GaY₆P₂S₃ (space group C2/m) by r²SCAN => volume 23 Å³ per atom
Ni9AlSi2 (space group P4/mmm) by r²SCAN => volume 11 Å³ per atom
NpRbCsF₆ (space group P3̄1c) by r²SCAN => volume 25 Å³ per atom
SrAg4As2 (space group P42/mnm) by r²SCAN => volume 21 Å³ per atom
C₉H₁₆ClNO₅ (space group P1̄) by r2SCAN+rVV10 => volume 9 Å³ per atom
Ta2PtGa3 (space group P63/mmc) by r²SCAN => volume 15 Å³ per atom
Sc₄AuCBi (space group Cmcm) by r²SCAN => volume 21 Å³ per atom
Ga₈PdMg₂ (space group P4/mmm) by r²SCAN => volume 18 Å³ per atom
Cu4S2Cl5 (space group P-1) by r²SCAN => volume 23 Å³ per atom
PrSmBr5 (space group P21/m) by r2SCAN+rVV10 => volume 30 Å³ per atom
NiVSe3 (space group Ama2) by r2SCAN+rVV10 => volume 21 Å³ per atom
InZn₃Sr₂ (space group Fmmm) by r²SCAN => volume 27 Å³ per atom